First-principles data

Q: What does PBEsol ΔSCF on r2SCAN+rVV10 geometries give for a C atom (bonded to 2 H, C and N; one of 2 alike) of intact adsorbed trimethyl(pyrrolidino)silane on amorphous Al2O3 with 7.2 OH groups/nm² (surface concentration Γ = 0.90 nm⁻²) (remark: not checked against measurements; one small patch, and a learned potential made the glass; the surface is metastable, as it has a lower form; a bond of the surface opens)?
A: The core-level C 1s binding-energy shift (relative to C bonded to 2 H, N and C in gaseous SiMe3(NC4H8)) is 0.01 eV.

Q: What does PBEsol give for randomly distributed Al_Ru substitutional defects in Ru2Al3 (I4/mmm) (30% of Ru sites, equivalent to 12.0 per 100 total lattice sites)?
A: The shortest Ru–Ru distance is 2.99 Å, the minimum Ru–Al nearest-neighbor distance is 2.45 Å and the shortest Al–Al distance is 2.52 Å.

Q: What does HSE06 give for Cu on the Ge site (CuGe) in argutite (germania) (ground-state structure at each charge state q) (remark: not checked against measurements)?
A: The defect relaxation volume in charge state -1 at E_F = E_VBM is 2.2 Å^3 and the relaxation volume in charge state -1 with the Fermi level at the conduction band minimum is -6.2 Å^3.

Q: What does harmonic transition-state theory on rev-vdW-DF2 give for *CHCCHCHCHO → *CHCCHCHCO + *H over Mo(110) (remark: this method missed its lab check on barriers)?
A: The log10(k_f/s⁻¹) at 200 °C is 11.3, the log10(k_f/s⁻¹) at 300 °C is 11.6, the log10(k_f/s⁻¹) at 400 °C is 11.9, the log10 k_b (s⁻¹ per site, unit coverages) at 300 °C is 5.3 and the log10 γ at 300 °C, γ = reaction probability per gas-surface collision is 0.0.

Q: What does r²SCAN give for LaPdIn2 (Cmcm) (r2SCAN-optimized geometry with lattice parameters a < c < b)?
A: The ρλ along the a axis at constant λ is 18.2 ×10⁻¹⁶ Ω m², the b-axis ρ₀λ figure of merit in the constant-mean-free-path approximation is 17.2 ×10⁻¹⁶ Ω m², the (ρ₀λ)_c, constant mean free path is 17.8 ×10⁻¹⁶ Ω m² and the ρ_0λ from the directionally averaged conductivity in the constant-mean-free-path approximation is 17.7 ×10⁻¹⁶ Ω m².

Q: What does r²SCAN give for C solute at the Σ5(310)[001] STGB in bcc Nb (1 solute atom per 0.86 nm²) (remark: only its sign was checked against measurements; the two sides sheared, so it depends on the coverage)?
A: The solute-induced change in the work of separation per solute atom in the Rice-Wang model, lowest-energy site on either fracture surface (negative = embrittling) is 0.82 eV and the solute-induced change in work of separation, with the solute at its most stable site on either fracture surface is 0.15 J/m2.

Q: What does r2SCAN on HSE06 geometries give for a substitutional Cu dopant (CuSi) in Si (silicon) (charge 0, spin 1/2, about Cs symmetry, nucleus: Si with 4 Si at 2.35 to 2.36 Å, 3.86 Å from the atom with the most spin, mean of 2 alike) (remark: not the lowest state that a search found; not HSE06's ground state; may be spin-contaminated; sensitive to the k-mesh; the isotropic part lacks core polarization)?
A: The isotropic part of the ²⁹Si hyperfine tensor is -16.5 MHz and the A_dip(²⁹Si) (A∥ = A_iso + 2A_dip) is -4.13 MHz.

Q: What does rev-vdW-DF2 give for CH3CCHC adsorbed on the (010) surface of ScSi with mixed Sc/Si termination (lattice parameters c < a < b) (remark: this method missed its lab check)?
A: The E_form using CH4 gas and H2 gas as references is 4.06 eV.

Q: What does B2GP-PLYP-D3(BJ)//ωB97X-D3(BJ) give for gaseous MoCp2Br2 (name: dibromobis(cyclopentadienyl)molybdenum) (remark: not checked against measurements)?
A: The vertical IE is 6.69 eV, the adiabatic IE is 6.50 eV, the adiabatic electron affinity EA_ad (anion fragments into a weakly bound complex) is 1.52 eV and the VDE of the anion (dissociated into weakly bound fragments) is 3.34 eV.

Q: What does HSE06 on r2SCAN+rVV10 geometries give for N substituting for O at the 180° domain wall on (110) in ferroelectric orthorhombic (Pca2_1) HfO2 (with the tetragonal pattern reversed and the polar layers in register, charge -1, defect at (0.25, 0.75, 0.25) of the non-polar parent's cell, 3-fold O site, one defect per 73 Å² of wall, wall moving with oxygen crossing the cation plane) (remark: not checked against measurements; depends on the cell's width)?
A: The pristine-wall migration barrier for the same area of wall is 0.308 eV.

Q: What does transition-state theory with Eckart tunneling on PW6B95-D3(BJ)//ωB97X-D3(BJ) give for the ligand redistribution TiF4(g) + SiH2Cl2(g) → TiHF3(g) + SiHCl2F(g) (remark: not checked against measurements)?
A: The log10 rate constant (cm3 molecule-1 s-1, 100 °C, high-P limit) is -26.5, the log10 rate constant (cm3 molecule-1 s-1, 200 °C, high-P limit) is -24.0, the log10 rate constant (cm3 molecule-1 s-1, 300 °C, high-P limit) is -22.3 and the log10 rate constant (cm3 molecule-1 s-1, 400 °C, high-P limit) is -21.1.

Q: What does DD-RSH-CAM give for Ti on the Zr site (TiZr) in HfZrO4 (HZO) (Cmmm) (remark: less sure for a partly filled d or f shell; the carriers may be the host's own; a charge may not be stable; this method missed its lab check)?
A: The E(2+/+) - E_VBM is 1.09 eV, the E_CBM - E(2+/+) is 5.36 eV, the E(-/2-) - E_VBM is 5.84 eV and the E_CBM - E(-/2-) is 0.61 eV.